First-principles data

[GGA-PBEsol] ordered Ga0.5Al0.5P (space group No. 160), sheared by +2.4% between the [0001] and [1-100] axes: lowest optical-branch frequency at the BZ center (negative for an imaginary mode) = 77.58 1/cm
[LDA] ordered Sn0.5Ge0.5O (space group No. 129): lowest optical-branch frequency at the BZ center (negative for an imaginary mode) = 52.15 1/cm